Computed values

RPBE ΔSCF on r2SCAN+rVV10 geometries predicts that a surface Ti atom (bonded to 5 N, and to S of the adsorbate; 0.1 Å below the adsorbate-free surface's top heavy atom) beside intact adsorbed H2S on clean TiN(100) slab (adsorption density 0.86 nm⁻²) (remark: its lab check passed, but had no case like this; its calibration, in a metal, may not carry over) has an E_B(Ti 2p3/2) (E_F = 0, calibrated to one experimental line) of 454.80 eV.

RPBE ΔSCF on r2SCAN+rVV10 geometries predicts that a surface Ti atom (bonded to 7 Si, and to F of the adsorbate; 0.2 Å above the adsorbate-free surface's top heavy atom; one of 2 alike) beside reacted XeF2 (split into Xe (on Ti) and 2 × F (on Ti)) on bare (001) surface of C54-TiSi2 (adsorption density 0.64 nm⁻²) (remark: its lab check passed, but had no case like this; the thin slab distorts; the surface is metastable, as it has a lower form; its calibration, in a metal, may not carry over; other products may be lower) has an E_B(Ti 2p3/2) (E_F = 0, calibrated to one experimental line) of 454.45 eV.